tetragonal BaO2
functional: DD-r2SCANH with spin-orbit coupling
excess of the least direct gap over the band gap by DD-r2SCANH: 0.00 eV

BaSrMgWO6 (space group F-43m)
functional: DD-r2SCANH with spin-orbit coupling
excess of the least direct gap over the band gap by DD-r2SCANH: 0.07 eV

Sr2CdTeO6 (space group P21/c)
functional: DD-r2SCANH with spin-orbit coupling
excess of the least direct gap over the band gap by DD-r2SCANH: 0.03 eV

AgMg2AlSe4 (space group I-42m)
functional: DD-r2SCANH with spin-orbit coupling
excess of the least direct gap over the band gap by DD-r2SCANH: 0.00 eV

NaCd2InTe4 (space group I-42m)
functional: DD-r2SCANH with spin-orbit coupling
excess of the least direct gap over the band gap by DD-r2SCANH: 0.00 eV

Ba3Si2As4 (space group C2/c)
functional: DD-r2SCANH with spin-orbit coupling
excess of the least direct gap over the band gap by DD-r2SCANH: 0.11 eV

wurtzite-derived Mg2SbN3
functional: DD-r2SCANH with spin-orbit coupling
excess of the least direct gap over the band gap by DD-r2SCANH: 0.00 eV

Sr4Ti3O10 (space group I4/mmm)
functional: DD-r2SCANH with spin-orbit coupling
excess of the least direct gap over the band gap by DD-r2SCANH: 0.32 eV

C6H8N10 (space group P21/c)
functional: DD-r2SCANH
excess of the least direct gap over the band gap by DD-r2SCANH: 0.13 eV

Ga2Si2O7 (space group P21/c)
functional: DD-r2SCANH with spin-orbit coupling
excess of the least direct gap over the band gap by DD-r2SCANH: 0.04 eV

defect chalcopyrite CdIn2Te4 (space group I-4)
functional: DD-r2SCANH with spin-orbit coupling
excess of the least direct gap over the band gap by DD-r2SCANH: 0.00 eV

Sc4Ga2O9 (space group P21/c)
functional: DD-r2SCANH with spin-orbit coupling
excess of the least direct gap over the band gap by DD-r2SCANH: 0.00 eV